Calculated properties

We ran ωB97M-V/SMD//B3LYP-D4 on the fourth transition state in the aqueous cleavage of the Si-O bond of Si(OH)₂F-OSiH₃ (a cluster model of SiO₂) by water (6 further explicit waters, in pure water, associative path; at this point: Si-O breaks) and found that its Wiberg bond order between the central Si and the leaving O is 0.23, its IAO partial charge of the central Si is 1.94 e and its intrinsic atomic orbital (IAO) charge of the departing oxygen is -0.86 e.
We ran CCSD(T)//ωB97X-D3(BJ) on ion-pair production in the gas phase (e + TiF₄(OH₂) → H₂O⁺ + TiF₄⁻ + e) (remark: not checked against measurements; some of this molecule's thresholds have a large triples correction) and found that its 0 K thermochemical limit for the reaction is 11.41 eV.
When a C atom (in a molecule with no bond to the surface; bonded to 2 H, N and C; one of 2 alike) of intact adsorbed HNEt2 on amorphous SiO₂ bearing 4.1 OH groups per square nanometer (surface coverage 0.69 nm⁻²) is calculated with r2SCAN on r2SCAN+rVV10 geometries (remark: one small patch, and a learned potential made the glass; the surface is metastable, as it has a lower form; at best metastable, as a reacted form is lower), the ground-state q_Bader(C) is 0.37 e, the Bader charge on C in the core-hole state, including the charge of the hole is -0.74 e, the screening electrons gained by the adsorbate with the core hole (Bader count, which overstates charge transfer) is 0.08 and the range of initial-state C 1s core-level shifts among like atoms (max − min) is 0.15 eV.
When boron ingress at the Al/Rh-terminated (110) face of RhAl (B coverage 1.3 atoms/nm², from the most stable surface site to the most stable subsurface site up to 2.15 Å deep) is calculated with BEEF-vdW + harmonic transition-state theory on rescaled rev-vdW-DF2 geometries and vibrations (remark: not checked against measurements; run without spin, though it may be magnetic), the log10 k (k in s⁻¹) at 200 °C is 3.6, the log10 k (k in s⁻¹) at 300 °C is 5.2 and the log10 k (k in s⁻¹) at 400 °C is 6.3.
When a substitutional titanium impurity at the silicon site paired with a silicon-on-nitrogen antisite (Ti(Si)–Si(N)) in beta-Si₃N₄ (charge +2, spin 3/2, on the N site with 3 Si at a mean 1.74 Å, about Cs symmetry, nucleus: Si with 4 N at 1.73 to 1.75 Å, 4.14 Å from the atom with the most spin, mean of 2 alike) is calculated with PBEsol on HSE06 geometries (remark: the ground state is unsure; the isotropic part lacks core polarization), the ²⁹Si Fermi contact term is -8.07 MHz and the A_dip(²⁹Si) (A∥ = A_iso + 2A_dip) is -0.55 MHz.
When 4H-SiC (P63mc) with O on 1.56% of the Si sites (7.6×10²⁰ cm⁻³) (periodic array of neutral dopants, site beside 4 C (hexagonal), at the undoped r2SCAN lattice, site symmetry m, no spin-orbit coupling) is calculated with LAK on r2SCAN geometries (remark: not checked against measurements; another form is close in energy, and other methods may prefer it), the ΔE_VBM (doped minus undoped, host cores aligned) is 0.052 eV, the spectral weight retained by the valence band edge is 73 %, the fraction of the valence band edge state on oxygen is 5.8 %, the valence band edge spin splitting (minority minus majority) is 0.014 eV, the doping-induced conduction band edge shift (aligned at the host cores) is 0.040 eV and the remaining spectral weight at the bottom of the conduction band is 80 %.
We ran r2SCAN+rVV10 on a surface Hf atom (bonded to 6 O, and to O of the adsorbate; 3.3 Å below the adsorbate-free surface's top heavy atom) beside intact adsorbed tBuOH on amorphous HfO₂ bearing 6.7 OH groups per square nanometer (surface coverage 0.84 nm⁻²) (remark: one small patch, and a learned potential made the glass) and found that its minimum Hf–O bond length is 2.00 Å, its longest Hf–O bond length is 2.26 Å and its d(Hf–O_ads) is 2.36 Å.
When the reaction Co(EtCp)2(g) + 28 N2O(g) → Co(s) + 14 CO2(g) + 9 H2(g) + 28 N2(g) is calculated with RPBE//rev-vdW-DF2 (remark: this method missed its lab check, putting depositions too far uphill), the electronic contribution to the reaction energy is -65.45 eV, the ΔG at 200 °C with each gas at 1 bar is -82.87 eV, the ΔG at 300 °C with each gas at 1 bar is -85.91 eV and the ΔG at 400 °C with each gas at 1 bar is -89.03 eV.
We ran BEEF-vdW on rescaled rev-vdW-DF2 geometries on the CsCl-type RuSi(110) slab with one H-for-Si substitution 2.1 Å below its Ru/Si-terminated surface (H off-centre in the vacancy, vacancy formation energy included) (remark: the same calculation in rev-vdW-DF2 missed its lab check on pure metals) and found that its defect formation energy of substitutional H at Si site, referenced to gaseous ½ H₂ and elemental solid Si is 2.05 eV and its energy of segregation from the corresponding site 4.2 Å deep to this site (negative if favorable) is 0.12 eV.
When the etch step (*Ge)2Ge(OH)2 + H2O(g) + H2O(g) → (*Ge)Ge(OH)3 + *GeH + H2O(g) (H2O breaking the Ge-Ge back bond, with a second H2O as the proton's relay; once the site has reacted with 1 H2O) on Ge(100)-2×1 with the dangling bond of every dimer atom saturated by one H (1.28 nm² slab model) is calculated with r2SCAN+rVV10, the Ge-O distance at the transition state (a bond that the reaction forms) is 1.85 Å, the O-H distance at the transition state (a bond that the reaction forms) is 1.03 Å, the Ge-H distance at the transition state (a bond that the reaction forms) is 1.81 Å, the O-H bond length at the saddle point, shorter of two broken bonds is 1.24 Å, the O-H distance at the TS (longer of the two bonds cleaved) is 1.49 Å and the TS bond distance of the Ge–Ge bond cleaved in the reaction is 3.70 Å.
When the band of the Ge-H stretch of GeH2 bonded to Ge (mixed with the antisymmetric Ge-H stretch of GeH2 bonded to two Ge; the higher in wavenumber of 2 such; one mode per cell) at the reacting site after the step Ge2H6(g) → Ge2H5* + H* (at the two atoms of one dimer (bare Si and bare Ge)) on bare Si(001) slab with the (2×1) reconstruction (A_cell = 2.4 nm²) is calculated with rev-vdW-DF2 (remark: not checked against measurements; the product may have lower forms), the infrared band strength per cell for out-of-plane polarisation is 1.5 km/mol.
When Zn substituting for Ti at the I2 intrinsic stacking fault on (0001) in Ti (P6₃/mmc, #194) is calculated with r2SCAN (remark: this method probably overstates the magnetism), the d_min(Zn–X) at the site nearest the fault plane, X = any neighboring atom is 2.882 Å, the shortest bond length of Zn in the bulk-like region away from the fault is 2.844 Å and the relaxation volume at a bulk-like site far from the fault plane is -4.0 Å3.